First-principles data

β-Si3N4(0001) with 6.0 NH2 and 6.0 NH per nm², N atom (in Cl3H3MoN2; bonded to H, N and Mo) of the adsorbed product of the step N-MoCl4* + N2H4 → N-MoCl3(NHNH2)* + HCl (earlier: MoCl5 binds at N-H and loses Cl as HCl), coverage 0.67 per nm²
functional: r2SCAN ΔSCF on r2SCAN+rVV10 geometries
remark: its lab check passed, but had no case like this; the product may have lower forms
N 1s core-electron binding energy (CEBE) from the adsorbate-free substrate's vacuum level on a scale anchored to one measured line: 402.20 eV
N 1s core-level shift with respect to the substrate line: 1.78 eV
ΔBE_initial(N 1s) vs. substrate peak: 1.76 eV
N 1s core-level shift from the substrate line (final-state part only): 0.02 eV

α-cristobalite SiO2(101) with 4.9 Q³ silanols/nm², N atom (in C6H19GaN3; bonded to 2 C and Ga) of reacted Ga(NMe2)3 (turned into C6H19GaN3 (with H from the slab, on O)), coverage = 0.61/nm2
functional: HSE06 ΔSCF on r2SCAN+rVV10 geometries
remark: its lab check passed, but had no case like this; other products may be lower
N 1s core-electron binding energy (CEBE) from the adsorbate-free substrate's vacuum level on a scale anchored to one measured line: 403.56 eV

bare RuAl(110), N atom (in H4NSi3; bonded to 3 Si) of reacted trisilylamine (split into H4NSi3 (on Al and Ru) and 5 × H (on Ru)), coverage 1.00 per nm²
functional: PBEsol ΔSCF on r2SCAN+rVV10 geometries
remark: its lab check passed, but had no case like this; other products may be lower
N 1s BE (vs. E_F, one-point calibration to experiment): 396.51 eV

Si4O5N2/Si(001), mean line of the regular N atoms inside the amorphous Si4O5N2 in a stack
functional: r2SCAN ΔSCF on HSE06 geometries
remark: one small model of the interface
E_VBM(Si) − E_CL(N 1s), calibrated to one experimental line: 397.91 eV